First-principles data

compound & space group & case & functional & remark & result \\
\hline
a-HfO2 with a surface OH coverage of 6.7 per nm² & - & reaction O-H* + SiMe2(NMe2)2 → O-SiMe2(NMe2)* + HNMe2 (SiMe2(NMe2)2 = bis(dimethylamino)dimethylsilane), at a gas pressure of 10 Pa, in a 1.19 nm² simulation cell & transition-state theory on r²SCAN+rVV10 & this method missed its lab check on sticking probabilities; one patch of a glass that a learned potential made; other bonds change too & log10 of the net rate per site in s⁻¹, ignoring competing reactions (150 °C) 0.9; log10 of the net rate per site in s⁻¹, ignoring competing reactions (250 °C) -0.2; log10 of the net rate per site in s⁻¹, ignoring competing reactions (350 °C) -0.9; log10 of the net rate per site in s⁻¹, ignoring competing reactions (450 °C) -1.4 \\
rutile tin(IV) oxide & - & Fe substituting for Sn, charge 0, spin 2, about D2h symmetry, nucleus: Sn with 6 O at 2.04 to 2.08 Å, 3.7 Å from the atom with the most spin, mean of 4 alike & hybrid DFT (HSE06) & the isotropic part lacks core polarization & isotropic ¹¹⁹Sn hyperfine coupling a -8.77 MHz; axial ¹¹⁹Sn hyperfine coupling b (A∥ = a + 2b) -1.48 MHz \\
InGaZnO4 (amorphous, low density, 5.53 g/cm³) & - & O atom (neighbours Ga at 1.83 Å (which has 4 O), Zn at 2.02 Å (4 O), In at 2.11 Å (5 O); 2.98 Å from the defect) at interstitial H (charge -1; as H on metal; nearest metals Ga at 1.5 Å, Ga at 2.5 Å, Zn at 2.8 Å, Ga at 3.3 Å and Ga at 3.4 Å) & DFT (r2SCAN) & not checked against measurements; a learned potential made the glass; usually not the lowest form at this charge; includes a lasting rearrangement of the glass; without the cell's charged background, about 0.2 eV higher per unit of positive charge; with the core hole its sign may differ & initial-state O 1s binding-energy shift (relative to its element's mean in the defect-free film) 0.09 eV; initial-state O 1s binding-energy shift (relative to the same atom without the defect) -0.18 eV \\
one Sn atom on free-standing monolayer 1H-WS2 with one W vacancy & - & where it lands & r²SCAN+rVV10 & this method missed its lab check & distance from the sheet's mid-plane 2.86 Å \\
non-crystalline In–Ga–Zn oxide with [In]:[Ga]:[Zn] = 5:1:3 & - & O atom (bonded to 1 In, 1 Ga and 1 Zn; 3.51 Å from the defect) at an O vacancy (charge +2; the missing O was bonded to 4 In; nearest metals In at 2.1 Å, In at 2.4 Å, In at 2.5 Å, In at 2.6 Å and Zn at 3.7 Å) & DFT (r2SCAN) & such values missed their lab check; a learned potential made the glass & quadrupole coupling C_Q of ¹⁷O 5.41 MHz; field-gradient asymmetry η 0.62 \\
bare W(110) slab & - & reaction Si2Cl6 → Si2Cl3* + Cl* + Cl* + Cl* (in which further bonds part too), slab cell with a surface area of 1.13 nm² & RPBE//r²SCAN+rVV10 & not checked against measurements; other bonds change too & reaction energy (from the separated reactants to the adsorbed products, with the surface annealed) -3.68 eV \\
Ge (germanium) & - & interstitial As (As(i)) diffusion, path: the lowest for long-range travel, charge +1 & DFT (PBEsol) & a rival form or path lies close; the same calculation in r2SCAN missed its lab check & migration volume (positive if pressure raises the barrier) -2.6 Å³; slope of the migration barrier with tensile biaxial strain in the (001) plane (minimum over orientations) -44 meV/%; slope of the migration barrier with tensile biaxial strain in the (001) plane (maximum over orientations) 81 meV/%; slope of the migration barrier with tensile strain under uniaxial stress along [110] (minimum over orientations) -71 meV/%; slope of the migration barrier with tensile strain under uniaxial stress along [110] (maximum over orientations) 61 meV/% \\
Si(001)-(2×1):H surface & - & band of the bend of SiH bonded to three Si (the higher in wavenumber of 2 such; one mode per cell) at the reacting site after the step BH3(g) + H* → BH2* + H2(g) (at a surface Ge atom next to Si), A_cell = 2.4 nm² & rev-vdW-DF2 & the product may have lower forms & harmonic wavenumber 667 cm-1 \\
second transition state in the aqueous oxidation of the Si-Sn bond of SiF3-SnH3 (a cluster model of SiGeSn) by peracetic acid & - & 3 further explicit waters, etchant at 1 mol/L, multistep oxidation; at this point: Sn-O forms, Si-Sn breaks, O-O breaks and 2 H transfers & ωB97M-V/SMD//B3LYP-D4 & - & Si-Sn Wiberg bond order (bond to the leaving group) 0.71; intrinsic atomic orbital charge on the central Si 1.68 e; intrinsic atomic orbital charge on the leaving Sn 0.42 e \\
the second transition state in the aqueous cleavage of the Si-N bond of Si(NH2)3-N(SiH3)2 (a cluster model of silicon nitride) by acid hydrolysis with H3O⁺ & - & 3 further explicit waters, etchant at 1 mol/L, associative path; at this point: 3 H transfers & B3LYP-D4/C-PCM & - & Si-N distance (bond to the leaving group) 1.768 Å; magnitude of the imaginary frequency 482 cm-1 \\
the gas-phase dissociation Ru(acac)(CO) → Ru(acac) + CO & - & acac: acetylacetonato & B2GP-PLYP-D3(BJ)//ωB97X-D3(BJ) & not checked against measurements; a ground state's spin is unsure & bond dissociation energy at 0 K 2.69 eV \\
the aqueous cleavage of the Ta-O bond of TaO(OH)2-OTaO(OH)2 (a cluster model of Ta2O5) by HF with H3O⁺ & - & 3 further explicit waters, etchant at 1 mol/L, its parts already together, a path on which the metal first binds the new group & LC-ωPBE-D3(BJ)/SMD//B3LYP-D4 & this method missed its lab check; includes the metal's uptake of water; the metal may hold too few waters; forms with a further bridge, which can be much lower, were left out & Gibbs energy of the reactant complex relative to the separated reactants (25 °C) -93.8 kJ/mol; Gibbs energy of the first transition state relative to the separated reactants (Ta-F forms, 25 °C) -76.8 kJ/mol; Gibbs energy of the first intermediate relative to the separated reactants (with the bond whole and a new group other than water on the metal, 25 °C) -161.3 kJ/mol; Gibbs energy of the second transition state relative to the separated reactants (2 H transfers, 25 °C) -115.2 kJ/mol; Gibbs energy of the second intermediate relative to the separated reactants (with the bond whole and a new group other than water on the metal, 25 °C) -131.1 kJ/mol; Gibbs energy of the third transition state relative to the separated reactants (Ta-O breaks, 25 °C) -88.8 kJ/mol \\
the gas-phase reaction NHBr2 → NHBr + Br & - & - & a collision-limit estimate on ωB97M-V//PBE0-D3(BJ) & not checked against measurements & log10 of an upper bound on the high-pressure rate constant in s⁻¹ (200 °C) -0.6; log10 of an upper bound on the high-pressure rate constant in s⁻¹ (300 °C) 2.3; log10 of an upper bound on the high-pressure rate constant in s⁻¹ (400 °C) 4.4 \\
Co & P63/mmc & - & DFT (PBEsol) & not checked against measurements & bulk ballistic conductance per area at 300 K (along [10-10]) 1.09 ×10¹⁵ S/m² \\
antiparallel PtS2 homobilayer switching from AbC AcB to AbC BaC stacking by interlayer sliding & - & out-of-plane pressure of 2 GPa, stacking labeled bottom to top, anions in uppercase & optB86b-vdW & not checked against measurements & lattice constant (fixed at the lone layer's) 3.544 Å; change in the electrostatic potential step (vacuum above minus below) -271.2 mV; switchable 2D polarization (half the magnitude of the change in the vertical dipole per area) 1.201 pC/m; 2D elastic constant C11 of one layer 86.7 N/m; 2D elastic constant C12 of one layer 24.2 N/m \\
first transition state in the aqueous cleavage of the Si-O bond of Si(OH)-O at a bridgehead of the cage Si(OSiH2O)3SiH (a cluster model of SiO2) by HF with H3O⁺ & - & 3 further explicit waters, etchant at 1 mol/L, its parts already together, associative path; at this point: Si-F forms and H transfer & ωB97M-V/SMD//B3LYP-D4 & - & Si-O Wiberg bond order (bond to the leaving group) 0.71; intrinsic atomic orbital charge on the central Si 1.90 e; intrinsic atomic orbital charge on the leaving O -1.00 e; Si-F Wiberg bond order (forming bond) 0.24 \\
reactant-side complex (gas-phase insertion, MoOCl3 + SiH2 → MoO(SiH2Cl)Cl2) & - & multiplicity: doublet & ωB97X-D3(BJ) & - & Mo-Cl distance (bond that the reaction breaks) 2.42 Å; Mo-Cl Mayer bond order (bond that the reaction breaks) 0.56; Mo-Si distance (bond that the reaction forms) 3.66 Å; Mo-Si Mayer bond order (bond that the reaction forms) 0.04; Si-Cl distance (bond that the reaction forms) 2.18 Å; Si-Cl Mayer bond order (bond that the reaction forms) 0.81 \\
unsupported (100) nanosheet comprising 2 cationic layers of orthorhombic Pbcn-ZrO2 & - & pristine surface, indexed using lattice parameters 5.0, 5.6 and 5.2 Å & r²SCAN on r²SCAN+rVV10 geometries & not checked against measurements & energy of the crystal that it was cut from relative to the bulk monoclinic (P21/c) phase 125.9 meV per cation \\
gas-phase dissociation SiMe3(dmp)⁺ (rearranged) → SiMe2(dmp)⁺ + CH3 & - & dmp: 3-dimethylaminopropyl & ωB97M-V//ωB97X-D3(BJ) & not checked against measurements & dissociation energy at 0 K 0.24 eV \\
reaction CH3CH2CH3* → CH3CH2CH2* + H* on Ru/Si-terminated CsCl-type RuSi(110) & - & - & harmonic transition-state theory on r²SCAN+rVV10//rev-vdW-DF2 & the same calculation in rev-vdW-DF2 missed its lab check on barriers & log10 of the forward rate constant in s⁻¹ (200 °C) 1.4; log10 of the forward rate constant in s⁻¹ (300 °C) 3.2; log10 of the forward rate constant in s⁻¹ (400 °C) 4.5; log10 of the backward rate constant in s⁻¹ (300 °C, per site at unit coverages) 8.2; log10 of the reaction probability per collision from the gas (300 °C) -8.4 \\
isolated neutral Br–Xe diatomic system & - & pair potential normalized to the Coulomb repulsion of the bare nuclei, lowest electronic state obtained & scalar-relativistic r²SCAN & not checked against measurements & screening function (0.3 Å apart) 0.121; screening function (0.35 Å apart) 0.0967; screening function (0.4 Å apart) 0.0765; screening function (0.45 Å apart) 0.0609; screening function (0.5 Å apart) 0.0497; screening function (0.6 Å apart) 0.0345 \\
H2S adsorbed on the clean anatase TiO2(001) surface & - & adsorbed as the whole molecule, 0.78 per square nanometre & r²SCAN+rVV10 & the real surface's reconstruction is left out; at best metastable, as a reacted form is lower in r2SCAN+rVV10; a bond of the surface opens & shortest bond from adsorbate S to surface Ti 2.61 Å; largest change in S-H bond length on adsorption 0.010 Å \\
hydrogenated a-SiCN containing 39 atom % H (Si36N22C28H54 supercell) & - & one N2 molecule, at rest in the lowest-energy site of one cell, centered 2.2 Å from the nearest atom of the pristine glass, shortest contact N–H 2.47 Å & r²SCAN+rVV10 & the glass is a bond-switching model & Bader charge of the molecule -0.04 e; bond length in the molecule 1.112 Å; largest displacement of an atom of the glass 0.47 Å; strain energy of the glass 0.05 eV \\
the gas-phase silylation SiH2Cl2 + SiHCl3 → SiHCl2SiCl3 + H2 & - & - & ωB97X-D3(BJ) & - & Si-Si distance (new bond in the first product) 2.31 Å; Si-Si Mayer bond order (new bond in the first product) 0.90; Hirshfeld charge on the Si at the reaction site in the first product 0.25 e; H-H distance (new bond in the second product) 0.76 Å; H-H Mayer bond order (new bond in the second product) 1.00 \\